First-principles data

crystal  space group  system  functional  remark  result
XeF₂ on OH-terminated hexagonal La₂O₃(0001) with 10.0 OH per square nanometre  -  coverage 0.83 × 10¹⁴ cm⁻², molecular state  ωB97M-V//r2SCAN+rVV10  not checked against measurements; one of several forms of this termination; the surface is metastable, as it has a lower form; at best metastable, as a reacted form is lower in r2SCAN+rVV10  adsorption energy (negative if bound) -0.46 eV
boron nitride  #216  interstitial oxygen, at the global minimum of its migration energy profile  PBEsol  not checked against measurements  relaxation volume (charge 0) 10.1 Å³
gas-phase reaction SiH2(NHtBu)2 + H2O → SiH(NHtBu)2(OH) + H2  -  -  transition-state theory on CCSD(T)//PBE0-D3(BJ)  not checked against measurements; the barrier from the reactants' complex may be much higher  log10 of the rate per molecule in s⁻¹ under 100 Pa of the co-reactant (200 °C) -12.4; log10 of the rate per molecule in s⁻¹ under 100 Pa of the co-reactant (300 °C) -9.9; log10 of the rate per molecule in s⁻¹ under 100 Pa of the co-reactant (400 °C) -8.2
4H-silicon carbide  #186  interstitial iron, 4H polytype, charge 0, spin 1, about C3v symmetry, nucleus: Si with 4 C at 1.81 to 1.89 Å, 3.86 Å from the atom with the most spin, mean of 3 alike  HSE06  -  net spin on the atom (in its Voronoi cell) 0.001 electrons; net s spin on the atom (in its PAW sphere) 0.003 electrons; net p spin on the atom (in its PAW sphere) 0.003 electrons; net d spin on the atom (in its PAW sphere) -0.001 electrons
gas-phase dissociative electron attachment e⁻ + SnMe(OH) → Sn(OH) + CH3⁻  -  -  ωB97M-V//ωB97X-D3(BJ)  not checked against measurements  thermochemical threshold energy at 0 K 2.41 eV
hydroxylated m-ZrO₂(-111), bridging OH coverage 4.5 nm⁻²  -  reaction C6H11* + H2 → C6H12 + H* at a full inhibitor layer of 3-hexyne (bound by hexyne + H* → C6H11*; 3.0 per nm²), 1.33 nm² periodic slab, gas held at 10 Pa  transition-state theory on ωB97M-V//r2SCAN+rVV10  r2SCAN+rVV10 missed its lab check on layers' densities and losses; the adsorbed and transition states count from slightly different forms of the surface; the reference surface relaxed to a lower form; with estimated vibrations  log10 of the rate constant of the reaction from the adsorbed state in s⁻¹ (250 °C) -16.7
a-InGaO (In:Ga = 1:2)  -  Ga atom (bonded to 6 O; 3.93 Å from the defect) at interstitial H (charge -1; as a hydroxyl; nearest metals Ga at 2.5 Å, In at 2.6 Å, Ga at 2.6 Å, In at 2.8 Å and Ga at 2.9 Å)  LAK on r2SCAN geometries  such values missed their lab check; a learned potential made the glass; metals trap two of the electrons, and in HSE06 such forms are almost never as stable as charge +1; includes a lasting rearrangement of the glass  quadrupole coupling C_Q of ⁷¹Ga 9.0 MHz
a-In–Ga–Zn–O with cation ratio In:Ga:Zn = 4:1:1  -  O atom (bonded to 4 In; 2.74 Å from the defect) at an O vacancy holding two H (charge 0; as two H on metals; the missing O was bonded to 3 In and 1 Zn; nearest metals In at 2.1 Å, In at 2.1 Å, In at 2.1 Å, In at 3.3 Å and In at 3.8 Å)  LAK on r2SCAN geometries  such values missed their lab check; a learned potential made the glass; includes a lasting rearrangement of the glass  quadrupole coupling C_Q of ¹⁷O 1.32 MHz
a-In–Ga–Zn–O with cation ratio In:Ga:Zn = 1:1:4  -  O atom (bonded to 1 In, 1 Ga and 1 Zn; 3.83 Å from the defect) at interstitial H (charge -1; as a hydroxyl; nearest metals Zn at 2.5 Å, Zn at 2.6 Å, In at 2.7 Å, In at 2.8 Å and Zn at 2.9 Å)  LAK on r2SCAN geometries  such values missed their lab check; a learned potential made the glass; it may ionize in a larger cell; metals trap two of the electrons, and in HSE06 such forms are almost never as stable as charge +1  quadrupole coupling C_Q of ¹⁷O -2.87 MHz
isolated Au atom on defective free-standing ML 1T-ZrS₂ (one V_S, upper S sublayer)  -  at its adsorption site for approach from above, sheet supercell of 47 atoms  r2SCAN+rVV10  the spin state depends on the k-mesh  highest filled level relative to the vacuum (on the atom's side) -5.22 eV; lowest empty level relative to the vacuum (on the atom's side) -5.11 eV
low-density amorphous structure of InGaZnO₄ at 4.75 grams per cubic centimetre  -  O atom (neighbours Ga at 1.86 Å (which has 4 O), Ga at 1.88 Å (4 O), In at 2.16 Å (5 O)), undefected host, quenched structure no. 2  r2SCAN ΔSCF  not checked against measurements; a learned potential made the glass  core-level O 1s binding-energy shift (relative to its element's mean in the defect-free film) 0.56 eV
vapor-phase conversion of SiCl(CH₃)₃ and SiH₂Cl₂ into SiCl₂(CH₃)₂ and SiH₂ClCH₃ by exchange of ligands  -  -  transition-state theory with Eckart tunneling on ωB97M-V//ωB97X-D3(BJ)  not checked against measurements  log10 of the reaction probability per collision (100 °C, high-pressure limit) -38.5; log10 of the reaction probability per collision (200 °C, high-pressure limit) -31.7; log10 of the reaction probability per collision (300 °C, high-pressure limit) -27.3; log10 of the reaction probability per collision (400 °C, high-pressure limit) -24.1